{"formula": "excess Be atom in non-crystalline W₂N", "case": "geometry-optimized from the largest cavities, site average", "xc": "r²SCAN", "remark": "a learned potential made the glass", "magnetic moment of Be at the saddle point of the lowest-barrier hop [μB]": 0.0, "distance from Be to its nearest atom at the easiest hop's saddle [angstrom]": 1.60}